Computed values

a-GeSbSe (atomic ratio Ge:Sb:Se = 20:22:58)
functional: r2SCAN+rVV10
remark: a learned potential made the glass
harmonic heat capacity at 500 K: 0.282 kJ/(kg K)
harmonic heat capacity at 600 K: 0.283 kJ/(kg K)